DFT results

indium zinc oxide (amorphous, 5 In per 1 Zn), 102 O atoms, defect-free, quenched sample 2; r²SCAN (remark: such values missed their lab check; a learned potential made the glass); average magnitude of the ¹⁷O quadrupole coupling constant C_Q over all O atoms 2.99 MHz; mean absolute ¹⁷O quadrupolar coupling constant C_Q over the 30 sites coordinated by 3 metal atoms 4.48 MHz; mean absolute ¹⁷O quadrupolar coupling constant C_Q over the 71 sites coordinated by 4 metal atoms 2.40 MHz
TiSi2 (titanium disilicide) in Fddd, substitutional N (N_Si) in the off-centre configuration, with a the shortest axis and c the longest; GGA-PBEsol (remark: not checked against measurements); formation energy above that of the most favorable N site, at the Ti-rich extreme where the formation energy of a native defect falls to zero 0.61 eV; formation energy above that of the most favorable N site, at the Si-rich extreme where the formation energy of a native defect falls to zero 2.37 eV; relative formation energy of N (most stable site = 0) at chemical potentials midway between the two limits 1.49 eV
α-cristobalite SiO2(101) with 4.9 single silanols per nm², reaction O-Hf(C5H5)(NMe2)2* → O-HfH(C5H5)(NMe2)* + MeN=CH2 (β-hydride elimination; following O-H* + HfCp(NMe2)3 → O-Hf(C5H5)(NMe2)2* + HNMe2; the grafted Hf is bonded to one O of the surface), 1.63 nm² cell; transition-state theory on ωB97M-V//r2SCAN+rVV10 (remark: not checked against measurements; a lower path may exist; the products lie above the transition state); lg(k/s⁻¹) at 100 °C -14.8; lg(k/s⁻¹) at 200 °C -8.9; lg(k/s⁻¹) at 300 °C -5.1; lg(k/s⁻¹) at 400 °C -2.4
clean Mo(110), aniline adsorbed, 1.12 nm² cell, gas at 10 Pa; transition-state theory on rev-vdW-DF2//r2SCAN+rVV10 (remark: this method missed its lab check on desorption); common logarithm of the fraction of sites occupied by the intact molecule at equilibrium at 250 °C, disregarding reactions 0.0
bare Ge(100) slab with p(2×2) dimer buckling, etch step COF2(g) → COF (on 1 Ge) + F (on 1 Ge) (COF2 breaking its C-F bond), 1.28 nm² cell; r2SCAN+rVV10; difference in outward supercell dipole between the transition state and the starting surface (TS minus surface) -0.31 e Å; transition-state Hirshfeld charge of the reacting carbon atom 0.17 e; transition-state Hirshfeld charge of the reacting fluorine atom -0.18 e; μ_⊥(products adsorbed) − μ_⊥(initial surface) per cell, positive toward the vacuum -0.49 e Å
In_Ge point defect in unsupported puckered 2D GeSe; HSE; preferred charge state when the Fermi level lies at the middle of the band gap -1 e; highest stable charge state 1 e; lowest stable charge state -1 e
indium gallium oxide (amorphous, 1 In per 5 Ga), In atom (neighbours O at 2.13, 2.13, 2.14, 2.20, 2.23 and 2.27 Å; nearest metal Ga at 2.99 Å; 2.83 Å from the defect) at interstitial H (charge 0; as H on metal; nearest metals Ga at 2.2 Å, In at 2.8 Å, Ga at 2.8 Å, Ga at 3.0 Å and Ga at 3.1 Å); LAK on r2SCAN geometries (remark: a learned potential made the glass; the structure isn't a minimum in HSE06; the isotropic part lacks core polarization; this form is never the stable one in HSE06); ¹¹⁵In hyperfine tensor average (A_xx + A_yy + A_zz)/3 -52.4 MHz; principal ¹¹⁵In hyperfine coupling constant of least magnitude -51.2 MHz; ¹¹⁵In HFCC (intermediate-magnitude principal component) -51.5 MHz; principal ¹¹⁵In hyperfine coupling constant of greatest magnitude -54.6 MHz
free-standing (011) slab of polar orthorhombic (Pca21) Hf0.5Zr0.5O2 with 8 cation layers, polar axis c, Hf and Zr in alternate planes, with 1 × (OH⁻ added on the positive face and H⁺ added on the negative face) per 37 Å² cell; r2SCAN+rVV10 (remark: not checked against measurements); bulk-normalized polar displacement at the slab center (component along the bulk polarization) 106 %; magnitude of the lateral cation–anion polar displacement at the film's mid-thickness 0.214 Å; out-of-plane cation displacement relative to the anions at the slab centre (towards the positive face) 0.218 Å